[HSEsol] InGa2AsSb2 (010) (#8), 4.3 Å slab: CBM depth below vacuum = 3.63 eV
[DFT (PBEsol)] Mn2AuC (11-20) (#166), 8.6 Å slab: mean nearest-neighbour (NN) spacing = 2.102 Å, film thickness t from the outermost nuclear positions = 7.073 Å, closest atom–atom distance = 1.878 Å
[r2SCAN meta-GGA] SrLa2S2F4 (100) (#139), 4.0 Å slab: ionization potential (IP) = 5.78 eV
[r²SCAN-L] NbMo3Al2C2 (#156): N(E) within ~0.4 eV of EF = 0.523 states/eV per atom